wurtzite Al0.75Sc0.25N co-doped with Zn (8.33% of cation sites) and Ti (8.33% of cation sites), σ = 0, monodomain, single SQS configuration, Al28Sc12Ti4Zn4N48 by GGA-PBEsol (remark: not checked against measurements) => piezoelectric constant e33 2.59 C/m², piezoelectric constant e31 -0.69 C/m², piezoelectric constant e15 -0.24 C/m², piezoelectric constant e31,f of a clamped film -2.45 C/m²
gas-phase electron–RuH(CO) collision process yielding the Ru(CO)⁺ fragment ion, a neutral H atom and 2 free electrons by ωB97M-V//ωB97X-D3(BJ) (remark: not checked against measurements) => thermochemical threshold energy at 0 K 10.19 eV
F on O's site in amorphous In-Ga-Zn oxide (In:Ga:Zn = 2:1:1), at an O site originally bonded to Zn at 1.91 Å, Zn at 1.95 Å, In at 2.18 Å, In at 2.28 Å by HSE (remark: a learned potential made the glass; not checked against measurements; one site in one model) => reaction energy of filling the O vacancy (negative if favourable) (from ½F2, charge 0 when empty and +1 when filled, Fermi level at the conduction band minimum) -4.77 eV, reaction energy of filling the O vacancy (negative if favourable) (from ½F2, charge +2 when empty and +1 when filled, Fermi level at the conduction band minimum) -4.55 eV
dissociative electron attachment to gas-phase Ir(PF3)2 forming PF3⁻ and Ir(PF3) by ωB97M-V//ωB97X-D3(BJ) (remark: not checked against measurements) => thermochemical threshold energy at 0 K 1.71 eV
OH-terminated amorphous SiO2 (4.1 OH nm⁻²), C atom (in a molecule with no bond to the surface; bonded to 3 H and N; one of 3 alike) of intact adsorbed NMe3, surface concentration Γ = 0.69 nm⁻² by r2SCAN ΔSCF on r2SCAN+rVV10 geometries (remark: its lab check passed, but had no case like this; one small patch, and a learned potential made the glass; the surface is metastable, as it has a lower form; at best metastable, as a reacted form is lower) => core-level C 1s binding energy (from the vacuum level of the adsorbate-free surface, calibrated to one measured line) 291.85 eV
gas-phase dissociative ionization e⁻ + GeMe3(tBu) → GeMe3⁺ + tBu + 2 e⁻ by PBE0-D3(BJ)//ωB97X-D3(BJ) (remark: not checked against measurements) => thermochemical threshold energy at 0 K 9.16 eV
InGaZnO4 (amorphous, low density, 5.53 g/cm³), O atom (bonded to 1 In, 2 Ga and 1 Zn; 3.69 Å from the defect) at an O vacancy holding one H (charge +1; as H on metal; the missing O was bonded to 1 In and 2 Ga; nearest metals Ga at 1.7 Å, In at 2.2 Å, Ga at 2.5 Å, Zn at 3.0 Å and Ga at 3.5 Å) by r²SCAN (remark: such values missed their lab check; a learned potential made the glass) => quadrupole coupling C_Q of ¹⁷O 2.37 MHz, field-gradient asymmetry η 0.44
a-Si3N4 with 4.3 NH2/nm² and 4.3 NH/nm², reaction N-H* + HfCp(NMe2)3 → N-Hf(C5H5)(NMe2)2* + HNMe2 (HfCp(NMe2)3 = (cyclopentadienyl)tris(dimethylamido)hafnium) at a full inhibitor layer of benzenethiol (bound by PhSH + NH2* → C6H5S* + NH3; 3.4 per nm²), less one molecule per cell,, in-plane cell area 1.16 nm², pressure of the gas 10 Pa by transition-state theory on ωB97M-V//r2SCAN+rVV10 (remark: not checked against measurements; its edge-sharing tetrahedra may be unusually reactive; one patch of a glass that a learned potential made; the slab has a lower form; with estimated vibrations) => Arrhenius activation energy of the reaction from the adsorbed state (250 °C) 1.67 eV, log10 of the rate constant of the reaction from the adsorbed state in s⁻¹ (250 °C) -6.2, log10 of the reverse rate constant in s⁻¹ (250 °C) 11.1, log10 of the reaction probability per collision (250 °C) -16.9
Si(100)-(2×1) passivated with one H per dimer atom (two per dimer), etch step (*Ge)2(*GeH)SiH + H(g) → (*Ge)2SiH2 + *GeH• (H• breaking the Si-Ge dimer bond, from the Si side; Ge in place of three of the site's Si neighbours), lateral cell area of 1.18 nm² by r2SCAN+rVV10 (remark: this method missed its lab check on barriers; no saddle was found; semilocal DFT tends to lower or remove radicals' barriers) => activation barrier (from the start of the path) 0.00 eV
Al(C2H5)3 on Al/Ir-terminated IrAl(110) by rev-vdW-DF2 (remark: this method missed its lab check on binding energies; a bond is so stretched that an adsorbate may be little more than its pieces; some starts fell apart, so it may be short-lived) => harmonic free energy of adsorption at 10 Pa (200 °C) -0.59 eV, harmonic free energy of adsorption at 10 Pa (300 °C) -0.29 eV, harmonic free energy of adsorption at 10 Pa (400 °C) 0.00 eV
CH3CH2CH2CH3* → CH3CH2CH2CH2* + H* on Ru(0001) by rev-vdW-DF2 => C-H distance in the transition state (breaking bond) 1.59 Å, magnitude of the transition state's imaginary frequency (rigid slab) 946 cm-1, net Bader charge on the adsorbate in the transition state -0.13 e, zero-point correction to the forward barrier -0.16 eV
an O vacancy holding one H in amorphous In-Zn oxide (In:Zn = 2:1), mean over 3 sites with 4 In around the site by HSE (remark: a learned potential made the glass; not checked against measurements; in r2SCAN it would probably ionise first at some sites) => lowest single-hop barrier (charge +1, H moves among the metals) 1.02 eV
two H at a single O vacancy site in amorphous In Ga Zn oxide with In, Ga and Zn in the atomic ratio 1:1:4, mean across sites by HSE (remark: a learned potential made the glass; not checked against measurements) => lowest single-hop barrier (charge 0, from two H on metals to one H on metal and a hydroxyl) 1.57 eV, lowest single-hop barrier (charge 0, H moves among the metals) 0.76 eV
C-type yttria, O-site N, charge +2, spin 1/2, about C1 symmetry, nucleus: O with 4 Y at 2.17 to 2.35 Å, 4.65 Å from the atom with the most spin by HSE => isotropic ¹⁷O hyperfine coupling a -1.93 MHz, axial ¹⁷O hyperfine coupling b (A∥ = a + 2b) -1.12 MHz, quadrupole coupling eQVzz/h of ¹⁷O -0.82 MHz, field-gradient asymmetry η 0.62, net spin on the atom (in its Voronoi cell) 0.006 electrons, net p spin on the atom (in its PAW sphere) 0.005 electrons
amorphous In-Ga-Zn oxide (In:Ga:Zn = 5:1:3), Zn atom (bonded to 4 O at 1.86 to 2.10 Å), defect-free, quenched sample 4 by r2SCAN with semicore states (remark: such values missed their lab check; a learned potential made the glass) => quadrupole coupling C_Q of ⁶⁷Zn -28.5 MHz
LaPt2B2C [I4/mmm], r2SCAN structure by r2SCAN + spin-orbit coupling => ballistic conductance per area (across the (001) plane) 0.460 ×10¹⁵ S/m², ballistic conductance per area (across the (100) plane) 0.503 ×10¹⁵ S/m², ballistic conductance per area (across the (110) plane) 0.531 ×10¹⁵ S/m², ballistic conductance per area (across the (101) plane) 0.500 ×10¹⁵ S/m², ballistic conductance per area (across the (111) plane) 0.528 ×10¹⁵ S/m²
disilicon dinitride oxide [Cmc21], Si-site B, charge +1, spin 1, about C1 symmetry, nucleus: Si with 1 O at 1.60 Å and 3 N at 1.70 to 1.82 Å, 1.82 Å from the atom with the most spin by r2SCAN on HSE06 geometries (remark: the isotropic part lacks core polarization) => isotropic ²⁹Si hyperfine coupling a 13.4 MHz, axial ²⁹Si hyperfine coupling b (A∥ = a + 2b) 0.21 MHz
gas-phase reaction Y(OtBu)3 + H2O → Y(OH)(OtBu)2 + tBuOH by r2SCAN-D4//PBE0-D3(BJ) (remark: not checked against measurements; the saddle lies below the separated products; the reactants first form a complex; the barrier from the reactants' complex may be much higher) => activation enthalpy at 298 K (one step, from separated reactants) -89.3 kJ/mol
SiI3N(CH3)2 adsorbed on Si-terminated ZrSi2(021) (axes c < a < b) by r2SCAN+rVV10//rev-vdW-DF2 (remark: the same calculation in rev-vdW-DF2 missed its lab check; some starts fell apart, so it may be short-lived) => adsorption energy (negative if bound) -0.99 eV, formation energy (against CH4(g), NH3(g), SiH4(g), HI(g) and H2(g)) -1.51 eV
gaseous dmap, name: 1-dimethylamino-2-propoxyl radical by ωB97X-D3(BJ) => Hirshfeld spin population on each CH3 group 0.03, Hirshfeld spin population on the CH group 0.07, Hirshfeld spin population on the O atom 0.69, Hirshfeld spin population on the CH2 group 0.12, Hirshfeld spin population on the N atom 0.06
aq. Br2 oxidation of Al(OH)2(H2O)-SbH2 (Al-Sb bond, AlSb cluster model), etchant conc. 1 M, single-step oxidation, 3 added explicit H₂O by r2SCAN-D4/SMD//B3LYP-D4 (remark: this method missed its lab check; includes the metal's uptake of water; the metal may hold too few waters) => Gibbs energy of the reactant complex relative to the separated reactants (25 °C) -2.3 kJ/mol, Gibbs energy of the transition state relative to the separated reactants (Sb-Br forms, Al-Sb breaks and Br-Br breaks, 25 °C) 24.1 kJ/mol, Gibbs energy of the product complex relative to the separated reactants (25 °C) -339.3 kJ/mol
transition state for F diffusion into Si-terminated CoSi2(111), between the most favorable on-surface site and the most favorable site in the first 2.58 Å below the surface, 2.0 F atoms/nm² by rev-vdW-DF2 (remark: the saddle leads to a state with a displaced host atom) => largest displacement of a host atom 2.12 Å, strain energy of the host lattice 3.14 eV
hydrogen-covered (100) face of Si0.5Ge0.5 (2×1 phase, one H bound to each dimer atom), band of the torsion of CH3 bonded to N (mixed with the skeletal bend at Hf bonded to three N and Si; motion of the slab's own bonds; 4 modes per cell) at the reacting site after the step Si-H* + Hf(NMe2)4 → Si-Hf(NMe2)3* + HNMe2, lateral cell size 1.2 nm² by GGA-PBEsol (remark: not checked against measurements; one random arrangement of the alloy; the product may have lower forms) => infrared intensity (per cell, field normal to the surface) 12 km/mol
gas-phase bond fission of CHBr2 yielding CBr2 + H by CCSD(T)//ωB97X-D3(BJ) (remark: not checked against measurements) => bond dissociation energy at 0 K 3.67 eV